Simulation summary

Compound & Functional & Remark & Activation energy including any defect formation (along [001]) [eV] & Activation energy in the easiest direction minus the bulk's [eV] & Activation energy in the easiest direction minus the bulk's, plus the segregation energy [eV] \\
\hline
Ni diffusion along the Σ5 (210)[001] symmetric tilt grain boundary in fcc Cu & RPBE & the same calculation in r2SCAN missed its lab check; may depend on the cell's width & 0.78 & -1.20 & -1.20 \\